Computed values

With r²SCAN on HSE06 geometries, we obtain for O on C's site next to Sc on Si's site in 4H-SiC [P63mc] (4H polytype, charge 0, spin 1/2, on the hexagonal site of C and the quasi-cubic site of Si, about C1 symmetry, nucleus: Si with 3 C at 1.86 to 1.87 Å, with the most spin) a net spin on the atom (in its Voronoi cell) of 0.446 electrons.

With DD-PBE0 on HSE06 geometries, we obtain for the Ba(Hf)–Ba(Hf) pair in monoclinic HfO2 (charge -1, spin 1/2, about C1 symmetry, nucleus: Hf with 8 O at 2.12 to 2.32 Å, 2.32 Å from the atom with the most spin) (remark: this charge is never the stable one) a net spin on the atom (in its Voronoi cell) of -0.011 electrons.